C₇H₄BrNS (space group P2₁, No. 4) by r2SCAN+D3(BJ) → effective mass of electrons 2.37 m0
Cd₂PbSnBr₄I₄ (space group P-1, No. 2), (100) biaxial strain, ε = +1.5% by HSE06 → effective mass of electrons 0.37 m0
C₄H₈N₂O₂Se (space group P-1, No. 2), -1.5% [010] uniaxial strain by HSE06+D3 (remark: doubtful: the differences between the cells may be largely numerical noise or rounding) → effective mass of electrons 3.16 m0
Sn₃TiS₆Se₂ (space group R-3m, No. 166) by r2SCAN → effective mass of electrons 0.54 m0
ordered Mg₀.₅Zn₀.₅Na₂SiSe₄ (space group Amm2, No. 38) by r2SCAN → effective mass of electrons 0.24 m0
CdLaSbS (space group R-3m, No. 166), fixed LaZnSbS cell by PBEsol → effective mass of electrons 0.17 m0
PbZn₄GeO₈ (space group C2/m, No. 12) by PBEsol → effective mass of electrons 0.20 m0
RuO₄ (space group C2/c, No. 15), (001) biaxial strain, ε = -1% by LDA → effective mass of electrons 2.88 m0
GaSiP (space group R3m, No. 160) by HSE06 → effective mass of electrons 0.32 m0
PdLa₄O₇ (space group C2/m, No. 12) by PBEsol → effective mass of electrons 0.47 m0
KCuH3 (space group I4/mmm) by r2SCAN (remark: doubtful) → effective mass of electrons 0.30 m0
AgTePSe (space group R3m, No. 160) by HSE06 → effective mass of electrons 0.07 m0